DFT results

Compound, Case, Method, Result
gaseous InF2Cl, name: chlorodifluoroindium, ωB97M-V//ωB97X-D3(BJ), Cl 3p character of the orbital vacated on vertical ionization 93 %; F 2p character of the orbital vacated on vertical ionization 5 %; RMS radius of the vertically ionized orbital 1.3 Å
gaseous GeCl(OEt), name: chloro(ethoxo)germanium, ωB97M-V//ωB97X-D3(BJ), Cl 3p character of the orbital vacated on vertical ionization 32 %; Ge 4s character of the orbital vacated on vertical ionization 28 %; Ge 4p character of the orbital vacated on vertical ionization 23 %; O 2p character of the orbital vacated on vertical ionization 9 %; RMS radius of the vertically ionized orbital 1.9 Å